* CsLiPr2S4 (Cmcm): r²SCAN+rVV10 (remark: 4f levels left out) energy above hull (E_hull) 0.0 meV/atom, density 4.22 g/cm³